Computed values

crystal & space group & case & functional & remark & result \\
\hline
a-InGaZnO (In:Ga:Zn = 1:4:1) & - & O atom (bonded to 3 Ga; 3.42 Å from the defect) at interstitial H (charge +1; as a hydroxyl; nearest metals Ga at 2.4 Å, Ga at 2.4 Å, Ga at 2.8 Å, Zn at 2.9 Å and Ga at 3.0 Å) & DFT (r2SCAN) & such values missed their lab check; a learned potential made the glass & oxygen-17 quadrupolar coupling C_Q -4.07 MHz; EFG asymmetry parameter η 0.63 \\
SiF$_{4}$ + HBr → SiBrF$_{3}$ + HF protolysis transition state in the gas phase & - & along the singlet reaction coordinate & ωB97X-D3(BJ) & - & magnitude of the imaginary wavenumber 577 1/cm; net Hirshfeld charge on the first reactant moiety -0.08 e \\
amorphous GaZnO_x (Ga/Zn = 1/5) & - & Zn atom (neighbours O at 1.93, 1.94, 2.09 and 2.19 Å; nearest metal Zn at 2.80 Å; 3.3 Å from the defect) at an O vacancy (charge +2; the missing O was bonded to 4 Zn; nearest metals Zn at 2.0 Å, Zn at 2.2 Å, Zn at 2.6 Å, Zn at 2.9 Å and Zn at 3.3 Å) & HSE06 on r²SCAN geometries & such values missed their lab check; a learned potential made the glass; the sign means little, as η is near 1 & C_Q(⁶⁷Zn) 32.3 MHz; EFG asymmetry parameter η 0.99 \\
vacancy on the C site near the interface of SiO$_{2}$ on the polar faces of 4H-polytype SiC, model 3 & - & in 4H-SiC, 3.2 Å from interface 2 on the C face (000$\bar{1}$) facing SiO$_{2}$, bonded to 4 Si & HISS & one site in one model; shallow levels aren't counted; includes a wider rearrangement of the stack; the carrier is trapped on other atoms nearby; involves a charge that breaks a bond of the interface's own & stable charge state at the VBM of 4H-SiC 2 e; defect charge state with the Fermi level at the conduction band edge of 4H-SiC -2 e \\
polar o-Hf$_{0.5}$Zr$_{0.5}$O$_{2}$ with 6.25% of the cations replaced by Ba and 3.12% of the O sites left vacant as compensation & - & (111) film with ε$_{xx}$ = ε$_{yy}$ = 0% in the film plane, one quasirandom Hf$_{15}$Zr$_{15}$Ba$_{2}$O$_{62}$ supercell, monodomain, index 1 for the long axis, index 3 for the polarization direction relative to fluorite & DFT (LDA) & not checked against measurements & e$_{33}$ -1.80 C/m²; e$_{31}$ -1.17 C/m²; e$_{32}$ -1.92 C/m²; e$_{15}$ -0.19 C/m²; e$_{24}$ 0.54 C/m² \\
an extra Rh atom in amorphous Ta3N5 & - & mean over cells' lowest sites & DFT (r2SCAN) & not checked against measurements; a learned potential made the glass & E(3+/+) - E$_{VBM}$ 0.96 eV \\
amorphous Al2O3 on amorphous InGaZn4O7 & - & O atom (bonded to 1 Al at 1.80 Å, 1 Ga at 1.90 Å and 2 Zn at 2.01 to 2.19 Å; 2.6 Å from the defect's centre; 0.4 Å into the amorphous Al2O3 from the interface) at an O vacancy with added N (charge +2; spin moment 1 μB; 0.6 Å into the amorphous InGaZn4O7 from the interface) in a stack & PBEsol ΔSCF on HSE06 geometries & atoms' shifts narrowly missed their lab check; one small model of the interface; the mean of any spin-split line; includes a wider rearrangement of the stack & ΔBE (O 1s, same atom, with defect minus without) 0.11 eV \\
unsupported (10$\bar{1}$0)-oriented slab of 4 cation layers from the P-3m1 hexagonal polymorph of La$_{2}$O$_{3}$ & - & 2×1 slab with H$_{2}$O adsorbed on both sides, 5 per 48 Å² on each, indexed to a 3.9 × 3.9 × 6.1 Å cell & r²SCAN+rVV10 & not checked against measurements & effective coordination number (ECoN) of cation layer 1, counted from the surface (average of the two surfaces) 7.2; effective coordination number (ECoN) of cation layer 2, counted from the surface (average of the two surfaces) 6.1 \\
the gas-phase protolysis SiF2(CH3)(N(CH3)2) + HF → SiF3N(CH3)2 + CH4 & - & - & ωB97X-D3(BJ) & - & activation entropy at 298 K and 1 bar relative to the separated reactants on the singlet surface -161.2 J/(mol K); ZPE correction to the singlet barrier height measured from the isolated reactants 1.7 kJ mol⁻¹ \\
Si–N bond rupture upon HF attack on the silicon nitride model compound Si(OH)$_{3}$-NHSiH$_{3}$ in aqueous media & - & 1 additional explicit water molecule(s), etchant 1 mol/L, associative pathway & ωB97M-V/SMD//B3LYP-D4 & this method missed its lab check; the change with temperature is unreliable; ωB97M-V's Si-N barriers are far below those from measured etch rates & Gibbs energy of activation at 80 °C taken as the largest increase from the reactants or any preceding minimum 70.9 kJ mol⁻¹; log10 of the Eyring rate constant per bond (s⁻¹) at 80 °C and 1 M etchant 2.4 \\
rhodium aluminide (RhAl) & Pm$\bar{3}$m & interstitial I ($\mathrm{I_{i}}$) diffusion & r²SCAN+rVV10 + harmonic transition-state theory on rescaled r²SCAN geometries and vibrations & not checked against measurements; the small cell strains the interstitial, raising its energy; the small cell strains the saddle, raising its energy; most of the impurity would be trapped at vacancies, so a measured diffusivity would be lower & log₁₀[D(100 °C)/(m² s⁻¹)] -17.0; log₁₀[D(400 °C)/(m² s⁻¹)] -12.6; log₁₀[D(800 °C)/(m² s⁻¹)] -10.6; apparent activation energy of the diffusion coefficient at 400 °C 0.73 eV; log10 D$_{0}$ (D$_{0}$ in m²/s, T = 400 °C) -7.2 \\
GeSe$_{2}$ glass & - & reaction Ge-Se + H2S → Ge-SH + H-Se of one molecule with one Ge-Se bond, mean value for 3 representative bonds & r²SCAN on r²SCAN+rVV10 geometries & barely checked against measurements; a learned potential made the glass; probably about 0.2 eV too low, to judge by coupled cluster on molecules & activation energy E$_{a}$ from the lowest-energy pre-reaction state at the bond 0.68 eV \\
gas-phase dissociation MgCp(vinyl)⁻ → Mg(vinyl)⁻ + Cp & - & - & ωB97M-V//ωB97X-D3(BJ) & not checked against measurements; the ion is at best metastable & ΔE$_{diss}$(0 K) 2.53 eV \\
a-InGaZnO (In:Ga:Zn = 2:3:1) & - & Ga atom (bonded to 4 O; 3.77 Å from the defect) at interstitial H (charge -1; as H on metal; nearest metals Ga at 1.7 Å, In at 2.2 Å, Ga at 2.8 Å, Zn at 2.9 Å and In at 3.0 Å) & DFT (r2SCAN) & such values missed their lab check; a learned potential made the glass; usually not the lowest form at this charge; includes a lasting rearrangement of the glass & C_Q(⁷¹Ga) 17.7 MHz; EFG asymmetry parameter η 0.29 \\
HfB2 & P6/mmm & Cl trapped at a vacancy of B & PBEsol on rescaled r²SCAN geometries & not checked against measurements & log10 of the vacancy concentration per host atom required to trap 50% of the Cl at 100 °C -86.2; log10 of the vacancy concentration per host atom required to trap 50% of the Cl at 400 °C -48.1; log10 of the vacancy concentration per host atom required to trap 50% of the Cl at 800 °C -30.4 \\
polar o-Hf$_{0.5}$Zr$_{0.5}$O$_{2}$ with 6.25% of the cations replaced by Gd and 1.56% of the O sites left vacant as compensation & - & (001)-oriented film at +2% epitaxial strain, biaxial, one Hf$_{15}$Zr$_{15}$Gd$_{2}$O$_{63}$ special quasirandom structure, uniform switching through the t-phase & DFT-PBEsol & not checked against measurements; the tetragonal structure is no minimum here, so the path may pass by others & energy of the switched state referenced to the as-built state, dopants staying on the same sites 17.4 meV per formula unit; spontaneous polarisation along c, taken as half the switched charge 42.4 μC/cm2 \\
rutile SnO2 & P42/mnm & Ga on Sn's site next to Ga on Sn's site, charge -1, spin 1/2, about Cs symmetry, nucleus: Ga with 6 O at 1.92 to 2.17 Å, part of the defect, 2.17 Å from the atom with the most spin & PBEsol on HSE06 geometries & the isotropic part lacks core polarization & Fermi contact term for ⁶⁹Ga -41.6 MHz; Ga-69 dipolar hyperfine constant A$_{dip}$ (A∥ = A$_{iso}$ + 2A_dip) -0.41 MHz \\
HI adsorbed on Mo(110) with a precoverage of 1.8 CH$_{2}$CHCHCH$_{2}$ nm⁻² & - & slab cell with a surface area of 1.12 nm² & optB88-vdW//rev-vdW-DF2 & the same calculation in rev-vdW-DF2 missed its lab check on clean surfaces; an adsorbed state may be short-lived; the layer has a lower arrangement that the search missed & change in adsorption energy relative to the clean surface (positive = weaker binding) 0.05 eV \\
zirconium boride (ZrB$_{2}$) & P6/mmm & bound Cl–vacancy pair, with the vacancy on the B site,, Cl with 3 B and 6 Zr neighbors, including B vacancy formation, chemical potentials from gaseous Cl$_{2}$ for Cl and the pure element for B & r²SCAN+rVV10 on rescaled r²SCAN geometries & not checked against measurements & E$_{sol}$ (no ZPE) 7.69 eV; heat of solution with the ZPE correction calculated in r2SCAN 7.71 eV \\
saddle point for the gas-phase Al(C$_{2}$H$_{5}$)(CH$_{3}$)Cl + Zn(C$_{2}$H$_{5}$)$_{2}$ → Al(C$_{2}$H$_{5}$)$_{2}$Cl + Zn(C$_{2}$H$_{5}$)(CH$_{3}$) ligand-exchange reaction & - & along the singlet reaction coordinate & ωB97X-D3(BJ) & - & breaking aluminum–carbon bond distance 2.04 angstrom; Mayer bond order of the breaking Al–C bond 0.79; breaking zinc–carbon bond distance 2.53 angstrom; Mayer bond order of the breaking Zn–C bond 0.20; Al-C distance (forming bond) 2.01 angstrom; Al–C Mayer bond order (forming bond) 0.83 \\
antipolar orthorhombic (Pbca) HfO2 with Gd on 12.5% of the cation sites and compensating vacancies on 3.12% of the O sites & - & clamped to the polar phase's (111) plane at -2% biaxial strain, in its own lowest orientation, one quasi-random Hf28Gd4O62 cell & HSE06 on r²SCAN+rVV10 geometries & not checked against measurements & relative energy (polar Pca2_1 film = 0) 4.9 meV per formula unit \\
β-Si$_{3}$N$_{4}$(0001) with surface densities of 6.0 nm⁻² for NH$_{2}$ and 6.0 nm⁻² for NH & - & band of the Si-N stretch of NH2 bonded to Si (one mode per cell) at the reacting site after the step N-Hf(NH2)(NMe2)2* + NH3 → N-Hf(NH2)2(NMe2)* + HNMe2 (earlier: Hf(NMe2)4 binds at N-H and loses NMe2 as HNMe2, then NH3 replaces the grafted group's NMe2 with NH2, releasing HNMe2), 1.5 nm² per periodic cell & DFT-PBEsol & not checked against measurements; another conformer than in r2SCAN+rVV10; the product may have lower forms & infrared intensity I$_{⊥}$ (per cell, field perpendicular to the surface plane) 6.8 km/mol \\
tetragonal-phase Hf$_{0.5}$Zr$_{0.5}$O$_{2}$ with space group P42/nmc & - & epitaxially strained to the (101) plane of the polar phase at -3% biaxial strain, in its own lowest-energy orientation, single Hf$_{16}$Zr$_{16}$O$_{64}$ SQS & r²SCAN+rVV10 & - & average bond length of O 2.122 angstrom \\
amorphous GaZnO_x (Ga/Zn = 2/1) & - & Ga atom (bonded to 4 O; 3.81 Å from the defect) at an O vacancy holding one H (charge -1; as H on metal; the missing O was bonded to 3 Ga; nearest metals Ga at 1.6 Å, Ga at 1.7 Å, Ga at 2.2 Å, Zn at 3.3 Å and Ga at 3.5 Å) & HSE06 on r²SCAN geometries & such values missed their lab check; a learned potential made the glass; metals trap two of the electrons & C_Q(⁷¹Ga) -6.5 MHz \\
(101) surface of α-cristobalite SiO$_{2}$ with 4.9 Q³ silanols/nm² & - & band of the O-H stretch of weakly hydrogen-bonded OH bonded to Si (the higher in wavenumber of 2 such; 2 modes per cell) at the reacting site before the step O-H* + SiMe3(NMe2) → O-SiMe3* + HNMe2, 1.6 nm² per periodic cell & HSE06-D3(BJ) & - & average length of the stretching bonds 0.960 angstrom \\
amorphous In-Zn oxide (In:Zn = 1:5) & - & O atom (bonded to 1 In and 3 Zn; 4.00 Å from the defect) at interstitial H (charge +1; as a hydroxyl; nearest metals Zn at 2.2 Å, Zn at 2.3 Å, Zn at 2.5 Å, Zn at 2.8 Å and Zn at 2.9 Å) & DFT (r2SCAN) & not checked against measurements; a learned potential made the glass; without the cell's charged background, about 0.2 eV higher per unit of positive charge; with the core hole its sign may differ & O 1s binding energy shift without final-state effects, relative to the O average in the defect-free film 0.00 eV; defect-induced initial-state shift in the O 1s binding energy of the same atom 0.10 eV \\
gaseous NbCl4(OtBu)⁺ & - & doublet, cation of: (tert-butoxo)tetrachloroniobium & ωB97X-D3(BJ) & the ion is at best metastable & shortest center-to-ligand Nb-Cl distance 2.232 angstrom; center-to-ligand d$_{max}$(Nb–Cl) 2.425 angstrom; Nb–O separation 1.741 angstrom; minimum bond angle θ(Cl–Nb–Cl) 63 degrees; largest ∠Cl–Nb–Cl 143 degrees; smallest angle subtended at niobium by its chlorine and oxygen neighbours 105 degrees \\
H$_{2}$O$_{2}$ on fluorinated bixbyite In$_{2}$O$_{3}$(111) (3.4 bridging F/nm²) & - & not dissociated, surface concentration 0.56E14 cm-2 & r²SCAN+rVV10 & not checked against measurements & E$_{ads}$ (negative for stable adsorption) -1.37 eV \\
the reaction Sc(N(CH3)2)3* → Sc(N(CH3)2)2* + N(CH3)2* on Sc/Si-terminated ScSi(010) (axes c < a < b) & - & - & harmonic transition-state theory on RPBE//rev-vdW-DF2 & - & log₁₀ of the forward rate constant k$_{f}$ (s⁻¹) at 200 °C 4.6; log₁₀ of the forward rate constant k$_{f}$ (s⁻¹) at 300 °C 6.1; log₁₀ of the forward rate constant k$_{f}$ (s⁻¹) at 400 °C 7.1; 300 °C reverse rate constant per site at unit coverages, log10(k/s⁻¹) 10.9; log10 of the probability of reaction per surface impingement from the gas at 300 °C 0.0 \\
the transition state for diffusion of Cl into the Si-terminated C54-TiSi2(111) surface & - & axes a < b < c, 1.5 Cl atoms/nm², between its most stable site on the surface and that 2.15 to 4.3 Å deep & rev-vdW-DF2 & the clean surface is partly reconstructed; the saddle leads to a state with a displaced host atom & maximum host-atom displacement 1.43 angstrom; strain energy in the host matrix 3.35 eV \\
amorphous InGaO_x (In/Ga = 2/1) & - & O atom (bonded to 1 In and 2 Ga; 3.44 Å from the defect) at interstitial H (charge +1; as a hydroxyl; nearest metals In at 2.6 Å, In at 2.8 Å, In at 2.8 Å, Ga at 3.3 Å and In at 3.6 Å) & LAK on r²SCAN geometries & such values missed their lab check; a learned potential made the glass & oxygen-17 quadrupolar coupling C_Q 5.35 MHz \\
bare Al(111) substrate & - & ordered monolayer of the phosphonic acid C8H19O3P (R-PO(OH)2 → RPO3* + H2, R = octyl), 3.63 × 10¹⁴ molecules/cm², 1 per cell & rev-vdW-DF2 & - & number of gauche dihedrals in the tail chains 0 per cell; mean molecule–substrate bond count 3 per molecule; average O–Al bond length (molecule–surface) 1.86 angstrom \\